Simulation summary

crystal & case & theory & remark & result \\
\hline
reaction [Mn(C3H2O4)(H2O)4](aq) ⇌ [Mn(C3H2O4)(OH)(H2O)3]⁻(aq) + H⁺(aq) & ligand, in any protonation state: malonate & r2SCAN-D4/SMD//B3LYP-D4 with no outer waters and a literature proton hydration energy & the same calculation in ωB97M-V/SMD missed its lab check; the method's mean absolute error on like measurements is 4.0 log units & pK_a at 25 °C 14.3 \\
reaction [As(C2H3O2)(OH)2](aq) ⇌ [AsO(C2H3O2)(OH)]⁻(aq) + H⁺(aq) & ligand, in any protonation state: acetate & PBE0-D3(BJ)/SMD//B3LYP-D4 with 12 explicit outer waters & the same calculation in ωB97M-V/SMD missed its lab check; the method's mean absolute error on like measurements is 2.2 log units & pK_a at 25 °C 7.7 \\
the aqueous equilibrium [As(H3SiO4)(OH)2] ⇌ [As(H2SiO4)(OH)2]⁻ + H⁺ & ligand, in any protonation state: silicate & ωB97M-V/C-PCM//B3LYP-D4 with no outer waters and a literature proton hydration energy & the same calculation in ωB97M-V/SMD missed its lab check & pK_a at 25 °C 11.5 \\
the aqueous equilibrium [Y(C4H5O6)(H2O)6]²⁺ ⇌ [Y(C4H4O6)(H2O)5]⁺ + H2O + H⁺ & ligand, in any protonation state: L-tartrate & r2SCAN-D4/SMD//B3LYP-D4 with 12 explicit outer waters & the same calculation in ωB97M-V/SMD missed its lab check; the method's mean absolute error on like measurements is 2.6 log units & pK_a at 25 °C -1.4 \\
aqueous equilibrium [Pb(C2H5O7P2)(H2O)3]⁻ ⇌ [Pb(C2H4O7P2)(H2O)]²⁻ + 2 H2O + H⁺ & ligand, in any protonation state: 1-hydroxyethane-1,1-diphosphonate & PBE0-D3(BJ)/SMD//B3LYP-D4 with 12 explicit outer waters & the same calculation in ωB97M-V/SMD missed its lab check; the method's mean absolute error on like measurements is 2.2 log units & pK_a at 25 °C 2.7 \\
the aqueous equilibrium [As(C4H3O6)(OH)3]⁻ ⇌ [As(C4H2O6)(OH)3]²⁻ + H⁺ & ligand, in any protonation state: L-tartrate & ωB97M-V/SMD//B3LYP-D4 with no outer waters and a literature proton hydration energy & this method missed its lab check; the method's mean absolute error on like measurements is 4.1 log units & pK_a at 25 °C 4.1; standard reaction Gibbs energy at 25 °C 23.3 kJ/mol \\
aqueous equilibrium [GeCl(H2O)2]⁺ + H2O ⇌ [GeCl(OH)(H2O)2] + H⁺ & - & DLPNO-CCSD(T)/CBS//B3LYP-D4 plus ωB97M-V/SMD solvation with no outer waters and a literature proton hydration energy & the same calculation in ωB97M-V/SMD missed its lab check; the method's mean absolute error on like measurements is 4.4 log units & pK_a at 25 °C -1.9 \\
acid dissociation [Sn(C6H5O7)(H2O)]⁻ ⇌ [Sn(C6H4O7)(H2O)]²⁻ + H⁺ in aqueous solution & ligand, in any protonation state: citrate & DLPNO-CCSD(T)/CBS//B3LYP-D4 plus ωB97M-V/SMD solvation with no outer waters and a literature proton hydration energy & the same calculation in ωB97M-V/SMD missed its lab check; the method's mean absolute error on like measurements is 4.4 log units & pK_a at 25 °C 9.2 \\
solution-phase equilibrium [Cr(C6H4O2)(H2O)4]⁺ ⇄ [Cr(C6H4O2)(OH)(H2O)3] + H⁺ (solvent: water) & ligand, in any protonation state: catecholate & ωB97M-V/SMD//B3LYP-D4 with no outer waters and a literature proton hydration energy & this method missed its lab check; the method's mean absolute error on like measurements is 4.1 log units & pK_a at 25 °C 3.4; standard reaction Gibbs energy at 25 °C 19.3 kJ/mol \\
the aqueous equilibrium [La(C2O4)(H2O)6]⁺ ⇌ [La(C2O4)(OH)(H2O)5] + H⁺ & ligand, in any protonation state: oxalate & ωB97M-V/SMD//B3LYP-D4 with 12 explicit outer waters & this method missed its lab check; the method's mean absolute error on like measurements is 1.6 log units & pK_a at 25 °C 9.4; standard reaction Gibbs energy at 25 °C 53.9 kJ/mol \\
solution-phase equilibrium [Cd(HSO4)(H2O)5]⁺ ⇄ [Cd(SO4)(H2O)5] + H⁺ (solvent: water) & ligand, in any protonation state: sulfate & PBE0-D3(BJ)/SMD//B3LYP-D4 with 12 explicit outer waters & the same calculation in ωB97M-V/SMD missed its lab check; the method's mean absolute error on like measurements is 2.2 log units & pK_a at 25 °C -2.8 \\
protolytic equilibrium [Zr(C4H3O6)(OH)(H2O)4] ⇌ H⁺ + [Zr(C4H3O6)(OH)2(H2O)2]⁻ + H2O in aqueous medium & ligand, in any protonation state: L-tartrate & ωB97M-V/SMD//B3LYP-D4 with 12 explicit outer waters & this method missed its lab check; the method's mean absolute error on like measurements is 1.6 log units & pK_a at 25 °C 4.2; standard reaction Gibbs energy at 25 °C 24.0 kJ/mol \\